Calculated properties

- MnP-type NiSi (Pnma, #62): rVV10 isotropic shear modulus 78.1 GPa, isotropic Young's modulus 201 GPa, isotropic Poisson's ratio 0.287, elastic constant C11 258 GPa, elastic constant C12 149 GPa, elastic constant C13 90.1 GPa; vs measured: NiSi (Pnma): Young's modulus 132 GPa (average for polycrystalline thin film)
- BaZnF4 (Cmc2_1, #36): vdW-DF3-opt2 isotropic shear modulus 25.2 GPa, isotropic Young's modulus 66.2 GPa, isotropic Poisson's ratio 0.313, elastic constant C11 133 GPa, elastic constant C12 44.9 GPa, elastic constant C13 64.3 GPa
- β-HfB2O5: vdW-DF3-opt2 isotropic shear modulus 143 GPa, isotropic Young's modulus 355 GPa, isotropic Poisson's ratio 0.245, elastic constant C11 403 GPa, elastic constant C12 144 GPa, elastic constant C13 110 GPa
- Ca3Fe2Si3O12 (Ia-3d, #230): PBE0 isotropic shear modulus 87.8 GPa, isotropic Young's modulus 221 GPa, isotropic Poisson's ratio 0.260, elastic constant C11 282 GPa, elastic constant C12 89.6 GPa, elastic constant C13 89.6 GPa; vs measured: shear modulus 90 GPa (andradite, garnet, single crystal, 298 K, 96 mol% andradite), C11 289 GPa (andradite, garnet, single crystal, 298 K, 96 mol% andradite), C12 92 GPa (andradite, garnet, single crystal, 298 K, 96 mol% andradite)